First-principles data

compound	method	remark	ΔE_diss(0 K) [eV]
gas-phase dissociation AlMe3(NHMe2) → AlMe2(NHMe2) + CH3	B2GP-PLYP-D3(BJ)//ωB97X-D3(BJ)	not checked against measurements	3.62
gas-phase dissociation TeHPh → TePh + H	r2SCAN-D4//ωB97X-D3(BJ)	not checked against measurements	2.55